Computed values

According to DFT (PBEsol), Mn2Co (001) in I41/amd, No. 141 (20.8 Å thick film) (remark: not the ground state; doubtful) has a mean distance to the nearest neighbour of 2.418 Å, a distance between the film's outermost nuclei of 19.54 Å and a shortest distance between two atoms of 2.398 Å. According to r2SCAN meta-GGA, Sc4RuPd3 (110) in P4/mmm, No. 123 (11.3 Å thick film) has a mean distance to the nearest neighbour of 2.735 Å, a distance between the film's outermost nuclei of 9.276 Å and a shortest distance between two atoms of 2.613 Å. At the DFT (PBEsol) level, Hf4CoAg (110) in P4/mmm, No. 123 (8.9 Å thick film) shows a mean distance to the nearest neighbour of 2.703 Å, a distance between the film's outermost nuclei of 6.594 Å and a shortest distance between two atoms of 2.517 Å. According to DFT (PBEsol), a (11-20)-oriented slab of MgYAu4Zn2 (~9 Å thick, outermost Au replaced by Cu) has a mean distance to the nearest neighbour of 2.581 Å, a height between the outermost atoms of 7.425 Å and a distance from a replaced site to the nearest atom of the rest of the film of 2.433 Å. At the DFT (PBEsol) level, wurtzite manganese telluride (11-20) in P63mc, No. 186 (4.4 Å thick film) (remark: not the ground state) shows a mean distance to the nearest neighbour of 2.663 Å, a distance between the film's outermost nuclei of 2.685 Å and a shortest distance between two atoms of 2.663 Å. According to r2SCAN meta-GGA, V5Al2 (001) in C2/m, No. 12 (13.2 Å thick film) has a mean distance to the nearest neighbour of 2.512 Å, a distance between the film's outermost nuclei of 11.73 Å and a shortest distance between two atoms of 2.390 Å. According to r²SCAN+D3(BJ), a freestanding sheet of AsP in R-3m, No. 166 (layer count 3) has a mean distance to the nearest neighbour of 2.380 Å, a height between the outermost atoms of 8.923 Å and a mean spacing of the layers of 3.826 Å. At the r2SCAN meta-GGA level, the (110) surface of Hf2ZrNi in P4/mmm (8.9 Å film) shows a mean distance to the nearest neighbour of 2.687 Å, a distance between the film's outermost nuclei of 6.674 Å and a shortest distance between two atoms of 2.507 Å. At the DFT (PBEsol) level, a (001)-oriented slab of VFe2Pt2 (t_film ≈ 8 Å, surface ∥ parent {110}_tet, Ir replacing the outermost Pt) (remark: doubtful) shows a mean distance to the nearest neighbour of 2.493 Å, a height between the outermost atoms of 7.073 Å and a distance from a replaced site to the nearest atom of the rest of the film of 2.446 Å. At the r2SCAN meta-GGA level, LaGa3Al (100) in I4mm, No. 107 (6.7 Å thick film) shows a mean distance to the nearest neighbour of 2.728 Å, a distance between the film's outermost nuclei of 4.787 Å and a shortest distance between two atoms of 2.517 Å. According to r2SCAN meta-GGA, V8Cr (100) in I4/mmm, No. 139 (8.8 Å thick film) has a mean distance to the nearest neighbour of 2.477 Å, a distance between the film's outermost nuclei of 7.106 Å and a shortest distance between two atoms of 2.416 Å. According to r²SCAN+D3(BJ), a sheet of PtTa2S6 in C2/m (1 layer) has a mean distance to the nearest neighbour of 2.399 Å, a height between the outermost atoms of 3.629 Å, a lattice constant a of 3.275 Å and a lattice constant b of 18.16 Å. At the r2SCAN meta-GGA level, the (110) surface of TiIrCoSi in F-43m (8.3 Å film) (remark: not the ground state) shows a mean distance to the nearest neighbour of 2.482 Å, a distance between the film's outermost nuclei of 6.488 Å and a shortest distance between two atoms of 2.418 Å. At the DFT (PBEsol) level, YAuSi (001) in Pnma, No. 62 (11.6 Å thick film) shows a mean distance to the nearest neighbour of 2.688 Å, a distance between the film's outermost nuclei of 10.45 Å and a shortest distance between two atoms of 2.537 Å. At the r2SCAN meta-GGA level, Ca4PdIn (110) in C2/c, No. 15 (14.5 Å thick film) shows a mean distance to the nearest neighbour of 3.058 Å, a distance between the film's outermost nuclei of 12.46 Å and a shortest distance between two atoms of 2.840 Å. At the r2SCAN meta-GGA level, Nb2Pd (101) in I4/mcm, No. 140 (6.0 Å thick film) shows a mean distance to the nearest neighbour of 2.587 Å, a distance between the film's outermost nuclei of 4.485 Å and a shortest distance between two atoms of 2.556 Å. At the DFT (PBEsol) level, a (010) film of SrAu2AgGe (about 9 Å thick ({100} on the underlying tetragonal axes), with Pb for the outermost Ge) shows a mean distance to the nearest neighbour of 2.746 Å, a height between the outermost atoms of 8.961 Å and a distance from a replaced site to the nearest atom of the rest of the film of 2.755 Å. At the r2SCAN meta-GGA level, the (11-20) surface of Nb10Ge7 in P-31m (7.8 Å film) shows a mean distance to the nearest neighbour of 2.614 Å, a distance between the film's outermost nuclei of 6.953 Å and a shortest distance between two atoms of 2.540 Å. At the HSE06 hybrid DFT level, AlSiCN (11-20) in P3m1, No. 156 (7.7 Å thick film) shows a mean distance to the nearest neighbour of 1.790 Å, a distance between the film's outermost nuclei of 6.227 Å and a shortest distance between two atoms of 1.670 Å. According to DFT (PBEsol), the (010) surface of FeIr3Zn2 in Cmmm (6.3 Å film) has a mean distance to the nearest neighbour of 2.534 Å, a distance between the film's outermost nuclei of 4.739 Å and a shortest distance between two atoms of 2.494 Å. At the r2SCAN meta-GGA level, Ta2NbRu3 (110) in P4/mmm, No. 123 (6.4 Å thick film) shows a mean distance to the nearest neighbour of 2.644 Å, a distance between the film's outermost nuclei of 4.553 Å and a shortest distance between two atoms of 2.584 Å. At the r2SCAN meta-GGA level, antifluorite magnesium germanide (111) (14.7 Å thick film) shows a mean distance to the nearest neighbour of 2.725 Å, a distance between the film's outermost nuclei of 12.49 Å and a shortest distance between two atoms of 2.679 Å. According to r2SCAN meta-GGA, the (10-11) surface of Mo2Ru5 in R-3m (9.3 Å film) has a mean distance to the nearest neighbour of 2.548 Å, a distance between the film's outermost nuclei of 8.707 Å and a shortest distance between two atoms of 2.434 Å. At the r2SCAN meta-GGA level, CaNi2Cu4 (101) in I4/mmm, No. 139 (11.3 Å thick film) shows a mean distance to the nearest neighbour of 2.423 Å, a distance between the film's outermost nuclei of 9.770 Å and a shortest distance between two atoms of 2.330 Å. According to r2SCAN meta-GGA, the (100) surface of YAu2Ga2 in P4/nmm (6.4 Å film) has a mean distance to the nearest neighbour of 2.676 Å, a distance between the film's outermost nuclei of 5.405 Å and a shortest distance between two atoms of 2.505 Å. At the r2SCAN meta-GGA level, YMoO3 (100) in Pnma, No. 62 (8.8 Å thick film) (remark: not the ground state) shows a mean distance to the nearest neighbour of 2.076 Å, a distance between the film's outermost nuclei of 7.500 Å and a shortest distance between two atoms of 1.976 Å. According to r2SCAN meta-GGA, V4CrIr5 (110) in P4/mmm, No. 123 (7.6 Å thick film) has a mean distance to the nearest neighbour of 2.537 Å, a distance between the film's outermost nuclei of 5.732 Å and a shortest distance between two atoms of 2.382 Å. According to r2SCAN meta-GGA, Sc6Ir5Pt (010) in Cmmm, No. 65 (6.6 Å thick film) has a mean distance to the nearest neighbour of 2.747 Å, a distance between the film's outermost nuclei of 4.689 Å and a shortest distance between two atoms of 2.692 Å. At the DFT (PBEsol) level, PrAgSb2 (101) in P4/nmm, No. 129 (8.0 Å thick film) shows a mean distance to the nearest neighbour of 2.888 Å, a distance between the film's outermost nuclei of 7.462 Å and a shortest distance between two atoms of 2.692 Å. According to DFT (PBEsol), PbFCl-type NdSF (001) (20.4 Å thick film) has a mean distance to the nearest neighbour of 2.616 Å, a distance between the film's outermost nuclei of 18.53 Å and a shortest distance between two atoms of 2.493 Å. At the r2SCAN meta-GGA level, Y3PS2 (11-20) in P-3m1, No. 164 (3.9 Å thick film) shows a mean distance to the nearest neighbour of 2.614 Å, a distance between the film's outermost nuclei of 2.232 Å and a shortest distance between two atoms of 2.594 Å. According to HSE06 hybrid DFT, RuInO4 (001) in P2/c, No. 13 (7.8 Å thick film) (remark: not the ground state) has a mean distance to the nearest neighbour of 1.893 Å, a distance between the film's outermost nuclei of 6.789 Å and a shortest distance between two atoms of 1.774 Å.